DFT results

Fe1 Hf2 Na1 O6 in Amm2, orthorhombic by CHGNet 0.3.0 (machine-learned potential) (remark: not the ground state) -> lowest optical phonon at the zone centre (negative if imaginary) 81.00 cm⁻¹
Nb1 Ta1 W2 in F-43m, cubic, at 6 GPa by WC -> density of states within about 0.2 eV of the Fermi level 0.620 states/eV per atom, mean Fermi velocity 7.542 10⁵ m/s